Computed values

At the DFT (PBEsol) level, Cd3Zn2S3Te2 [Cm] shows a calculated VBM–CBM gap of 0.54 eV.
At the HSE06 hybrid DFT level, the (001) facet of Ti-Ni-Cu compound TiNi2Cu [Pmmn] (film 4.4 angstroms in thickness) shows a calculated VBM–CBM gap of 0.00 eV.